Task: estimate the RPBE result for an ordered alloy with Sc substituting for 1 of 8 Al atoms in AlN in No. 186 (WZ structure, P3m1 Al7ScN8 cell, charge state q = 0).
Answer: mean lattice parameter ⟨a⟩ (host-cell basis) 3.201 Å and mean cell parameter c, normalised to the host cell 5.081 Å

Task: estimate the r2SCAN-D4//ωB97X-D3(BJ) result for dissociative electron attachment to gas-phase GeClBr2 yielding Br⁻ and GeClBr (remark: not checked against measurements).
Answer: 0 K thermochemical limit for the reaction -1.67 eV

Task: estimate the harmonic transition-state theory on r2SCAN+rVV10//rev-vdW-DF2 result for dissociation of adsorbed N2 into 2 N adatoms on the Si-terminated NbSi2(10-12) surface (remark: the same calculation in rev-vdW-DF2 missed its lab check on barriers; the surface itself rearranges).
Answer: log10 of the reverse rate constant in s⁻¹ at 300 °C, per site at unit coverages -11.2

Task: estimate the GGA-PBEsol result for diffusion of interstitial S in alpha-quartz SiO2 (path: the lowest for long-range travel along one line, charge -2) (remark: a rival form or path lies close; not checked against measurements).
Answer: migration volume (positive if pressure raises the barrier) -2.5 Å^3, strain derivative of the migration barrier for biaxial strain in the (001) plane (tensile positive) 21 meV/%, minimum strain derivative of the migration barrier over orientations, uniaxial stress along [100] (tensile strain positive) -19 meV/% and upper limit over orientations of the slope of hopping barrier versus tensile strain, uniaxial loading along [100] 29 meV/%

Q: What does optB88-vdW//r2SCAN+rVV10 give for the reaction MoF6 → MoF5* + F* at a full inhibitor layer of acetic acid (bound by AcOH + OH* → C2H3O2* + H2O; 5.4 per nm²), less one molecule per cell, on amorphous Al2O3 with 7.2 OH per nm² (1.11 nm² cell) (remark: not checked against measurements; one patch of a glass that a learned potential made; the reference layer relaxed to a lower form; the slab has a lower form)?
A: The transition-state energy relative to the separated reactants is 0.98 eV, the E_a from the adsorbed state is 1.63 eV and the TS energy on the inhibited surface relative to that on the uninhibited surface, each at its best site is 2.61 eV.

Task: estimate the r2SCAN+rVV10 result for cubic rocksalt (B1) AlN with 41.7% scandium substitution on the cation sublattice (zero stress, one Al28Sc20N48 special quasirandom structure (SQS)).
Answer: cell volume normalised by the number of cation sites 19.23 Å^3

Q: What does scalar-relativistic ωB97M-V give for the cadmium–thallium neutral-atom pair in isolation (lowest-energy state found, with respect to the isolated atoms) (remark: not checked against measurements)?
A: The two-body interaction energy at 0.9 Å separation is 518.6 eV, the two-body interaction energy at 1 Å separation is 332.1 eV and the two-body interaction energy at 1.1 Å separation is 216.9 eV.

Task: estimate the HSE06-D3(BJ)//r2SCAN+rVV10 result for the etch step (*Si)GeH2F → *SiF + GeH2(g) (GeH2 leaving) on H-terminated Si(111) (one H per surface Si atom) (in-plane cell area of 1.15 nm²) (remark: its k-points omit Γ, so the gap may be too wide; the saddle covers only part of the step).
Answer: calculated gap between the highest occupied and lowest unoccupied levels of the thin slab at the TS, including surface states 1.83 eV